First-principles data

formula  system  functional  remark  result
a-In-Zn-O (cation ratio In:Zn = 1:2)  Zn atom (bonded to 4 O; 3.06 Å from the defect) at an O vacancy (charge 0; the missing O was bonded to 2 In and 2 Zn; nearest metals In at 1.8 Å, Zn at 1.8 Å, Zn at 2.5 Å, In at 2.7 Å and Zn at 3.1 Å)  HSE06 on r2SCAN geometries  such values missed their lab check; a learned potential made the glass; the sign means little, as η is near 1  ⁶⁷Zn C_Q -16.9 MHz
a-Ga-Zn-O (cation ratio Ga:Zn = 1:1)  Zn atom (bonded to 3 O; to 4 O without the defect; 3.92 Å from the defect) at an O vacancy (charge +2; the missing O was bonded to 2 Ga and 1 Zn; nearest metals Zn at 2.1 Å, Ga at 2.1 Å, Ga at 2.5 Å, Ga at 3.1 Å and Ga at 3.7 Å)  HSE06 on r2SCAN geometries  such values missed their lab check; a learned potential made the glass; includes a lasting rearrangement of the glass  ⁶⁷Zn C_Q 53.2 MHz
a-In-Zn-O (cation ratio In:Zn = 1:5)  Zn atom (neighbours O at 1.87, 1.89 and 1.89 Å; nearest metal Zn at 2.86 Å; 2.53 Å from the defect) at an O vacancy (charge +2; the missing O was bonded to 1 In and 3 Zn; nearest metals Zn at 2.4 Å, Zn at 2.5 Å, Zn at 2.7 Å, Zn at 3.1 Å and In at 3.1 Å)  r2SCAN  such values missed their lab check; a learned potential made the glass; includes a lasting rearrangement of the glass  ⁶⁷Zn C_Q 56.2 MHz; EFG asymmetry parameter η 0.11
amorphous In-Zn oxide (In:Zn = 1:3)  Zn atom (bonded to 4 O; 2.46 Å from the defect) at an O vacancy (charge 0; the missing O was bonded to 1 In and 3 Zn; nearest metals Zn at 1.5 Å, Zn at 1.5 Å, In at 2.1 Å, Zn at 2.5 Å and Zn at 3.0 Å)  HSE06 on r2SCAN geometries  such values missed their lab check; a learned potential made the glass; it may ionize in a larger cell; the sign means little, as η is near 1  ⁶⁷Zn C_Q -24.6 MHz
a-InGaZnO (In:Ga:Zn = 2:3:1)  Zn atom (bonded to 5 O; 3.92 Å from the defect) at an O vacancy with one H 6.0 Å away (charge -1; as H on metal; the missing O was bonded to 1 In and 2 Ga; the metals nearest to the vacant site are In at 2.0 Å, Zn at 2.3 Å, Ga at 2.5 Å, Ga at 3.0 Å and In at 3.1 Å)  HSE06 on r2SCAN geometries  such values missed their lab check; a learned potential made the glass; it may ionize in a larger cell; metals trap two of the electrons, and in HSE06 such forms are almost never as stable as charge +1; the sign means little, as η is near 1  ⁶⁷Zn C_Q -25.3 MHz
a-InGaZnO (In:Ga:Zn = 1:3:2)  Zn atom (bonded to 5 O; 3.61 Å from the defect) at interstitial H (charge -1; as a hydroxyl; nearest metals Zn at 2.3 Å, Zn at 2.4 Å, Ga at 2.6 Å, In at 2.6 Å and In at 3.0 Å)  r2SCAN  such values missed their lab check; a learned potential made the glass; metals trap two of the electrons, and in HSE06 such forms are almost never as stable as charge +1; the sign means little, as η is near 1  ⁶⁷Zn C_Q 10.7 MHz; EFG asymmetry parameter η 0.93
a-Ga-Zn-O (cation ratio Ga:Zn = 5:1)  Zn atom (bonded to 4 O and 1 H; to 6 O without the defect; 2.23 Å from the defect) at an O vacancy holding one H (charge -1; as H on metal; the missing O was bonded to 3 Ga and 1 Zn; nearest metals Ga at 1.6 Å, Ga at 1.7 Å, Ga at 2.3 Å, Zn at 2.6 Å and Ga at 3.4 Å)  LAK on r2SCAN geometries  such values missed their lab check; a learned potential made the glass; metals trap two of the electrons  ⁶⁷Zn C_Q 21.0 MHz
a-InGaZnO (In:Ga:Zn = 1:3:6)  Zn atom (bonded to 4 O; to 5 O without the defect; 2.53 Å from the defect) at an O vacancy (charge +2; the missing O was bonded to 1 Ga and 3 Zn; nearest metals Zn at 2.3 Å, Zn at 2.5 Å, Zn at 2.6 Å, Ga at 2.8 Å and Zn at 3.2 Å)  HSE06 on r2SCAN geometries  such values missed their lab check; a learned potential made the glass; includes a lasting rearrangement of the glass  ⁶⁷Zn C_Q -15.5 MHz
a-InGaZnO (In:Ga:Zn = 3:2:1)  Zn atom (bonded to 4 O; 3.64 Å from the defect) at interstitial H (charge +1; as a hydroxyl; nearest metals In at 2.6 Å, In at 2.7 Å, In at 2.7 Å, Ga at 2.8 Å and In at 3.0 Å)  r2SCAN  such values missed their lab check; a learned potential made the glass  ⁶⁷Zn C_Q 22.8 MHz; EFG asymmetry parameter η 0.62
amorphous In-Ga-Zn oxide (In:Ga:Zn = 1:2:1)  Zn atom (bonded to 5 O; to 4 O without the defect; 2.99 Å from the defect) at an O vacancy (charge +2; the missing O was bonded to 2 In and 1 Ga; nearest metals Ga at 2.4 Å, In at 2.4 Å, In at 2.4 Å, Zn at 3.0 Å and In at 3.6 Å)  LAK on r2SCAN geometries  such values missed their lab check; a learned potential made the glass  ⁶⁷Zn C_Q -22.1 MHz
amorphous In-Zn oxide (In:Zn = 2:1)  Zn atom (bonded to 4 O; 3.96 Å from the defect) at an O vacancy (charge +2; the missing O was bonded to 3 In; nearest metals In at 2.0 Å, In at 2.5 Å, In at 3.4 Å, In at 3.5 Å and In at 3.7 Å)  HSE06 on r2SCAN geometries  such values missed their lab check; a learned potential made the glass  ⁶⁷Zn C_Q 21.9 MHz
a-Ga-Zn-O (cation ratio Ga:Zn = 1:5)  Zn atom (bonded to 4 O at 1.95 to 2.09 Å), no defects, quench #7  HSE06 on r2SCAN geometries  such values missed their lab check; a learned potential made the glass; the sign means little, as η is near 1  ⁶⁷Zn C_Q 17.8 MHz